Calculated properties

When Ti2Mn2Co2SnGe (space group P-4m2) is calculated with r²SCAN, the energy of mixing from TiMnCoGe and TiMnCoSn in the F-43m structure is 19.87 meV/atom.